DFT results

Q: What does Boltzmann equation in r²SCAN give for beta-TaON in P21/c (temperature: 300)?
A: The orientationally averaged κ_lat at room temperature from r2SCAN is 24.1 W/(m·K).

Q: What does Boltzmann equation in r²SCAN give for WFeSi in F4̄3m (temperature: 300)?
A: The orientationally averaged κ_lat at room temperature from r2SCAN is 37.7 W/(m·K).

Task: estimate the Boltzmann equation in r²SCAN result for CuAlSi₂P₄ in I4̄ (temperature: 300).
Answer: orientationally averaged κ_lat at room temperature from r2SCAN 31.7 W/(m·K)

When CuGaTe2 (I-42d) is measured, the thermal conductivity is 6.4 W/(m K) (chalcopyrite).
Task: estimate the Boltzmann equation in r²SCAN result for chalcopyrite CuGaTe₂ (temperature: 300).
Answer: orientationally averaged κ_lat at room temperature from r2SCAN 11.8 W/(m·K), smallest eigenvalue of the κ_L tensor at room temperature (r2SCAN-BTE) 11.70 W/(m·K), lattice thermal conductivity anisotropy ratio κ_max/κ_min at room temperature (BTE, r2SCAN) 1.01, average relative linewidth ⟨Γ/ω⟩ at room temperature from the r2SCAN phonon Boltzmann equation 1.0 % and relative coherence contribution to the lattice thermal conductivity at room temperature (BTE, r2SCAN) 1 %

Q: What does Boltzmann equation in r²SCAN give for ZnAu₂O₄ in P2₁/c (temperature: 300)?
A: The orientationally averaged κ_lat at room temperature from r2SCAN is 6.81 W/(m·K).

Q: What does Boltzmann equation in r²SCAN give for NaCaBi in Pnma (temperature: 300)?
A: The orientationally averaged κ_lat at room temperature from r2SCAN is 1.7 W/(m·K).

In the lab, TiO2 (phase not stated) shows a thermal conductivity of 8.4 W/(m K) (298 K).
Q: What does Boltzmann equation in r²SCAN give for brookite TiO₂ (temperature: 300)?
A: The orientationally averaged κ_lat at room temperature from r2SCAN is 5.6 W/(m·K), the smallest eigenvalue of the κ_L tensor at room temperature (r2SCAN-BTE) is 5.41 W/(m·K), the lattice thermal conductivity anisotropy ratio κ_max/κ_min at room temperature (BTE, r2SCAN) is 1.09, the average relative linewidth ⟨Γ/ω⟩ at room temperature from the r2SCAN phonon Boltzmann equation is 3.6 % and the relative coherence contribution to the lattice thermal conductivity at room temperature (BTE, r2SCAN) is 17 %.

Task: estimate the Boltzmann equation in r²SCAN result for ScAlF₆ in R3̄ (temperature: 300).
Answer: orientationally averaged κ_lat at room temperature from r2SCAN 5.7 W/(m·K)